Computed values

[r2SCAN-D4//ωB97X-D3(BJ)] electron-impact ion-pair formation from gas-phase GeH(OH) giving Ge(OH)⁺ and H⁻ (remark: not checked against measurements): thermochemical onset at 0 K = 9.09 eV
[B2GP-PLYP-D3(BJ)//ωB97X-D3(BJ)] gas-phase dissociative ionization e⁻ + La(OMe)3 → La(OMe)2⁺ + OCH3 + 2 e⁻ (remark: not checked against measurements): thermochemical onset at 0 K = 9.41 eV
[B2GP-PLYP-D3(BJ)//ωB97X-D3(BJ)] gas-phase C₂H₄⁺ formation via e⁻ + YCl₃(C₂H₄) → YCl₃ + C₂H₄⁺ + 2e⁻ (remark: not checked against measurements): thermochemical onset at 0 K = 11.14 eV
[PBE0-D3(BJ)//ωB97X-D3(BJ)] electron attachment to an isolated Ge(SiH₃)₃ molecule with dissociation into neutral Ge(SiH₃)₂ and the SiH₃⁻ anion (remark: not checked against measurements): thermochemical onset at 0 K = 1.09 eV
[PBE0-D3(BJ)//ωB97X-D3(BJ)] gas-phase dissociative electron attachment e⁻ + Ge(dmamp) → Ge + dmamp⁻, dmamp: 1-dimethylamino-2-methyl-2-propoxo (remark: not checked against measurements; an atom's spin-orbit lowering may be too small): thermochemical onset at 0 K = 2.41 eV
[B2GP-PLYP-D3(BJ)//ωB97X-D3(BJ)] gas-phase ion-pair formation e⁻ + Al(C5Me5) → Al⁺ + C5Me5⁻ + e⁻ (remark: not checked against measurements): thermochemical onset at 0 K = 8.41 eV
[ωB97M-V//ωB97X-D3(BJ)] gas-phase dissociative electron attachment e⁻ + AlHMeCl → AlMeCl⁻ + H (remark: not checked against measurements): thermochemical onset at 0 K = 2.04 eV
[ωB97M-V//ωB97X-D3(BJ)] gas-phase dissociative electron attachment e⁻ + CH2Ph → Ph⁻ + CH2, parent molecule: benzyl radical (remark: not checked against measurements): thermochemical onset at 0 K = 4.18 eV
[B2GP-PLYP-D3(BJ)//ωB97X-D3(BJ)] gas-phase dissociative electron attachment e⁻ + AlMe2(GeH3) → AlMe2 + GeH3⁻ (remark: not checked against measurements): thermochemical onset at 0 K = 1.47 eV
[ωB97M-V//ωB97X-D3(BJ)] electron-impact ion-pair formation from gas-phase MoO₂Br₂ giving MoO₂Br⁺ and Br⁻ (remark: not checked against measurements): thermochemical onset at 0 K = 9.48 eV
[ωB97M-V//ωB97X-D3(BJ)] dissociative electron capture by gaseous FeF(CO)₄ to form the FeF(CO)₃⁻ anion and neutral CO (remark: not checked against measurements; the double hybrid and the other functionals disagree; spin-contaminated): thermochemical onset at 0 K = -1.51 eV
[r2SCAN-D4//ωB97X-D3(BJ)] ion-pair production in the gas phase (e + Pt(OH)₂ → Pt(OH)⁺ + OH⁻ + e) (remark: not checked against measurements; a ground state's spin is unsure): thermochemical onset at 0 K = 11.38 eV
[CCSD(T)//ωB97X-D3(BJ)] dissociative (e,2e) reaction of gas-phase MnO leading to O⁺ and atomic Mn (remark: not checked against measurements; some of this molecule's thresholds have a large triples correction): thermochemical onset at 0 K = 17.20 eV
[PBE0-D3(BJ)//ωB97X-D3(BJ)] gas-phase EI fragmentation pathway CH₂FCHF₂ + e⁻ → CH₂FCF₂ + H⁺ + 2e⁻, parent molecule: 1,1,2-trifluoroethane: thermochemical onset at 0 K = 17.72 eV
[ωB97M-V//ωB97X-D3(BJ)] gas-phase DEA reaction SiHF₂Br + e⁻ → SiHF₂ + Br⁻ (remark: not checked against measurements): thermochemical onset at 0 K = 0.98 eV
[r2SCAN-D4//ωB97X-D3(BJ)] dissociative ionization of gaseous GeH₂(OH)₂ to GeH₂(OH)⁺ + OH + 2e⁻ by electron impact (remark: not checked against measurements): thermochemical onset at 0 K = 11.91 eV
[B2GP-PLYP-D3(BJ)//ωB97X-D3(BJ)] the gas-phase dissociative electron attachment e⁻ + ZnMe2(SMe2) → ZnMe(SMe2)⁻ (as loosely held pieces) + CH3 (remark: not checked against measurements): thermochemical onset at 0 K = 2.31 eV
[B2GP-PLYP-D3(BJ)//ωB97X-D3(BJ)] ion-pair production in the gas phase (e + Si₃Cl₈ → Si(SiCl₃)Cl₂⁺ + SiCl₃⁻ + e), parent molecule: octachlorotrisilane (remark: not checked against measurements): thermochemical onset at 0 K = 7.89 eV
[CCSD(T)//ωB97X-D3(BJ)] electron-impact ion-pair formation from gas-phase CBrI giving CI⁺ and Br⁻ (remark: not checked against measurements): thermochemical onset at 0 K = 7.79 eV
[ωB97M-V//ωB97X-D3(BJ)] gas-phase EI fragmentation pathway PCl₄ + e⁻ → PCl₃ + Cl⁺ + 2e⁻ (remark: not checked against measurements): thermochemical onset at 0 K = 13.89 eV
[PBE0-D3(BJ)//ωB97X-D3(BJ)] gas-phase DEA reaction VOBr₂ + e⁻ → VOBr + Br⁻ (remark: not checked against measurements): thermochemical onset at 0 K = 0.09 eV
[CCSD(T)//ωB97X-D3(BJ)] gas-phase DEA reaction CHCl₂I + e⁻ → CHCl₂ + I⁻ (remark: not checked against measurements): thermochemical onset at 0 K = -1.08 eV
[r2SCAN-D4//ωB97X-D3(BJ)] the gas-phase dissociative ionization e⁻ + Mn(OH) → Mn⁺ + OH + 2 e⁻ (remark: not checked against measurements): thermochemical onset at 0 K = 10.76 eV
[r2SCAN-D4//ωB97X-D3(BJ)] SiBrI₂⁺ formation from gas-phase SiHBrI₂ (e⁻ + SiHBrI₂ → SiBrI₂⁺ + H + 2e⁻) (remark: not checked against measurements): thermochemical onset at 0 K = 10.80 eV